Task: estimate the PBE result for CeRh2B2C (I4/mmm).
Answer: maximum local magnetic moment 0.19 Bohr magnetons, μ0M 0.03 T, absolute spin polarisation at the Fermi level 46 % and lowest energy among non-FM spin configurations, referenced to FM 1 meV per magnetic atom

Task: estimate the r²SCAN result for Hf2BeB3 (P63/mmc).
Answer: magnetic moment 0.0 Bohr magnetons per atom

Task: estimate the r²SCAN result for Ni4O5 (P-3m1).
Answer: magnetic moment 0.0 Bohr magnetons per atom

Task: estimate the r2SCAN+U result for MnTiWO6 (P42nm).
Answer: formation energy per atom -2.6 eV/atom